First-principles data

1. A15 Mo3Al (space group Pm-3n), Ga substituting for Mo, 1 in 24: GGA-PBEsol density of electronic states g(E) within roughly 0.4 eV on either side of the Fermi level 0.505 states/eV per atom
2. ordered Cs0.5Rb0.5CdP (space group P-3m1): evGW0@r2SCAN theoretical maximum bandgap in the neighbourhood of the Fermi energy 0.786 eV, theoretical HOMO-LUMO energy gap ΔEHL 0.786 eV
3. Sn4Pt4PdNi3 (space group Cm): GGA-PBEsol cell volume per atom 16 Å³ per atom
4. CaGa2Al (space group Pnma), neutral Ga-on-Al antisite, 32-atom cell, from the pure elements: HSE06 (remark: doubtful: it includes the strain energy of another functional's geometry) formation enthalpy 0.0 eV